Simulation summary

When Pd6Sc2B (space group Fm-3m) is calculated with PET-MAD-S 1.6 (machine-learned potential), the lowest optical phonon at the zone centre (negative if imaginary) is 78.25 cm⁻¹.
We ran PBEsol on InCoMn2N (space group P4/mmm) ((001) in-plane biaxial strain of -2%) and found that its strain normal to the (001) plane is 1.749 %.
When CdSr2MnO5 (space group Immm) is calculated with LDA (remark: not the ground state), the largest spin moment on one atom is 2.498 μB.
We ran r2SCAN+D3(BJ) on Ti2Se3Te (space group P-6m2) (under uniaxial strain of -2.4% in the [0001] direction) (remark: doubtful) and found that its energy relative to the unstrained cell is 2.075 meV/atom.